Task: estimate the DFT (r2SCAN) result for In in solid solution in V₂N in No. 162 (element-rich limits at μi = μi(pure element) or where a vacancy formation energy reaches zero, other compounds neglected) (remark: this method missed its lab check; this route is in doubt).
Answer: equilibrium activation energy for diffusion by the V vacancy mechanism, relative to its most stable site (V-rich limit) 4.98 eV and equilibrium Ea for V-vacancy-assisted diffusion from the ground-state site, N-rich 3.33 eV